| Compound | Space group | Theory | E<sub>form</sub> [eV per atom] |
|---|---|---|---|
| Au<sub>2</sub>EuGa<sub>2</sub> | I4/mmm | r²SCAN | -0.63 |
| KNaTe<sub>4</sub>Tl<sub>2</sub> | I422 | r²SCAN | -0.59 |
| K2MnTe2 | Ibam | r2SCAN+rVV10 | -1.07 |
| Ir<sub>3</sub>Na<sub>3</sub>O<sub>12</sub>Sr<sub>2</sub> | P-62m | PBE | -1.41 |